DFT results

ωB97X-D3(BJ) run on gaseous HfCl3(OAc), name: (acetato)trichlorohafnium finished: Hirshfeld charge q(Hf) = 0.70 e, min. signed Hirshfeld charge on one Cl atom = -0.20 e, highest net charge on an individual chlorine atom from Hirshfeld population analysis = -0.18 e, Hirshfeld charge on the acetato ligand = -0.13 e
DFT (r2SCAN) run on cassiterite (tin(IV) oxide), C substitutional on O, charge +2, C1 symmetry, local vibrational mode: the highest of 3, mainly a stretch of O-C (remark: its lab check passed, but had no case like this) finished: harmonic wavenumber ν̃ = 1389 cm-1, harmonic frequency with ¹³C substituted for ¹²C at the defect C atom = 1354 cm-1, harmonic wavenumber after ¹⁶O → ¹⁸O isotopic substitution of one oxygen atom 1.27 Å from the defect's carbon = 1363 cm-1
PBEsol + Landauer transport run on B at the Σ5 (310)[001] symmetric tilt grain boundary in bcc Mo, interstitial, 1.27 solute atoms per nm² (remark: the same calculation in r2SCAN missed its lab check on pure metals' clean boundaries) finished: Δγ_GB (specific resistance change from the clean GB) = 0.038 fΩ m², ASR (area-specific resistance) = 0.674 fΩ m², mean electron reflectivity = 46.0 %, ballistic Landauer conductance per unit area = 0.6829 ×10¹⁵ S/m²
DFT (r2SCAN) run on Ge dangling bond (backed by two Si and one Ge) with added H near the interface of SiO2 on relaxed Si0.5Ge0.5(001), 0.9 Å into the Si0.5Ge0.5 from interface 1 (remark: one site in one model; a lower structure may be missing; the same calculation in HSE06 missed its lab check) finished: passivation reaction energy relative to H₂ molecules, with the Fermi level at Si₀.₅Ge₀.₅ midgap (negative if exothermic) = -0.76 eV
r²SCAN+rVV10//rev-vdW-DF2 run on dissociation of adsorbed H₂O to adsorbed OH and H on Ru(101̄5) with 1.8 preadsorbed acetylacetonate ligands per nm², 1.69 nm² cell, acac: acetylacetonate (remark: the same calculation in rev-vdW-DF2 missed its lab check on clean surfaces' barriers; the barrier may be far too high, as the path may not begin at the reactant's lowest pose; any barrier to entering the layer is left out) finished: transition-state energy referenced to the vapour-phase reactant = -0.12 eV
rev-vdW-DF2 run on a 2-atom Mo cluster on graphene, lowest form found, unreacted with the surface (remark: the same calculation in r2SCAN+rVV10 missed its lab check) finished: E_b/n relative to isolated adatoms (positive = attractive) = 2.08 eV, binding energy of one atom to the rest of the adsorbed cluster, relative to an isolated adatom (positive if bound) = 4.17 eV, formation energy per atom relative to the bulk metal = 4.29 eV, average binding energy per atom of the supported cluster, free-atom reference (positive = bound) = 2.47 eV
HSE06 + one-dimensional multiphonon theory run on 4H-carborundum (P6₃mc), carbon divacancy, on the hexagonal site of C and the quasi-cubic site of C, net spin 0 μB at charge +2 and 1 μB at charge +1 (remark: such values missed their lab check badly, and real capture can be far faster) finished: hole-capture cross section of the +1 charge state at 300 K, direct multiphonon process = 9.2e-20 cm², hole-capture cross section of the +1 charge state at 150 K, direct multiphonon process = 8.3e-21 cm², hole-capture cross section of the +1 charge state at 450 K, direct multiphonon process = 4.2e-19 cm², C_p (300 K, direct multiphonon capture, defect charge q = +1 before capture) = 8.4e-13 cm³/s, E_a(σ_p) near 300 K, q = +1 before capture = 0.09 eV
r²SCAN+rVV10 run on oxygen vacancy (V_O) in the vicinity of the Si₄O₅N₂/Si(001) interface, 0.3 Å into the amorphous Si4O5N2 from interface 1, total charge 0, reaction: Si-Si + H2O → Si-OH + H-Si (remark: one path at one site in one model; an end point may not be fully relaxed; more than one step, with one saddle converged; the path dips below its start; not checked against measurements) finished: E_a (forward) = 0.44 eV